PBE run on Heusler Ru₂MnSi finished: E_form = -0.4 eV per atom